DFT results

Calculations on K₂TeS₃ in Cc with PET-OMAD-S (machine-learned potential) yield a lowest optical phonon frequency at Γ (imaginary shown as negative) of 56.49 1/cm.